First-principles data

## an O vacancy near the interface of amorphous Hf0.5Zr0.5O2 on amorphous SiO2, 2.7 Å into the amorphous Hf0.5Zr0.5O2 from interface 1, at a site bonded to 2 Hf + 1 Zr
HISS results
remark: one site in one model; a metastable level in HSE06; the glass itself may hold the carrier; includes a wider rearrangement of the stack; not converged with the cell's size; a lower structure may be missing; the same calculation in HSE06 missed its lab check
ε(+2/+1) − E_VBM, a-Hf0.5Zr0.5O2: 5.37 eV